First-principles data

1. reaction Ir(acac)(CO)2* → Ir(acac)(CO)* + CO* on Ir(111) precovered with 5.6 CO per nm², 1.61 nm² cell, acac: acetylacetonate: harmonic transition-state theory on rev-vdW-DF2 (remark: this method missed its lab check on clean surfaces' barriers; may be too fast, as any rise to the separated fragments isn't counted) log10 of the forward rate constant in s⁻¹ at 200 °C 7.4, log10 of the forward rate constant in s⁻¹ at 300 °C 8.5, log10 of the forward rate constant in s⁻¹ at 400 °C 9.3, log10 of the reactive sticking coefficient at 300 °C, neglecting site blocking by the layer 0.0
2. the reaction CH3CH(CH3)OH* → CH3CH(CH3)O* + H* on Rh(111) precovered with 1.9 acac per nm², 1.57 nm² cell, acac: acetylacetonate: harmonic transition-state theory on rev-vdW-DF2 (remark: this method missed its lab check on clean surfaces' barriers; the barrier may be too high, as the path starts above the reactants' lowest state; may be too fast, as any rise to the separated fragments isn't counted) log10 of the forward rate constant in s⁻¹ at 200 °C 3.3, log10 of the forward rate constant in s⁻¹ at 300 °C 5.0, log10 of the forward rate constant in s⁻¹ at 400 °C 6.2
3. surface reaction HCOOH_ads → HCOO_ads + H_ads on Mo(110) with 2.7 × 10¹⁴ cm⁻² of preadsorbed N(CH$_3$)$_2$, slab area 1.12 × 10⁻¹⁴ cm² per cell: harmonic transition-state theory on r²SCAN+rVV10//rev-vdW-DF2 (remark: the same calculation in rev-vdW-DF2 missed its lab check on clean surfaces' barriers) log10 of the forward rate constant in s⁻¹ at 200 °C 11.0, log10 of the forward rate constant in s⁻¹ at 300 °C 11.4, log10 of the forward rate constant in s⁻¹ at 400 °C 11.6, lg(k$_{rev}$/s⁻¹) at 300 °C, site-normalised, unit coverages -2.9
4. reaction Ru(PhEt)* → Ru(cyclo[C(CH2CH2)CHCHCHCHCH])* + H* on Ru(10-15) precovered with 13.3 O per nm², 1.35 nm² cell, PhEt: ethylbenzene: harmonic transition-state theory on rev-vdW-DF2 (remark: this method missed its lab check on clean surfaces' barriers; the surface itself rearranges; the search may have missed a lower arrangement of the layer) log10 of the forward rate constant in s⁻¹ at 200 °C -10.5, log10 of the forward rate constant in s⁻¹ at 300 °C -6.7, log10 of the forward rate constant in s⁻¹ at 400 °C -3.9